Computed values

* indium gallium oxide (amorphous, 1 In per 2 Ga), O atom (bonded to 2 In and 1 Ga at 1.80 to 2.11 Å), quenched sample no. 8, free of defects: HSE06 on r2SCAN geometries (remark: such values missed their lab check; a learned potential made the glass) ¹⁷O QCC (C_Q) 6.36 MHz